Calculated properties

## wurtzite AlN (P63mc), O on N's site next to Zr on Al's site
DFT-HSE06 results
net spin moment (charge +2): 0 μB
net spin moment (charge +1): 1 μB
net spin moment (charge -1): 1 μB
net spin moment (charge -2): 0 μB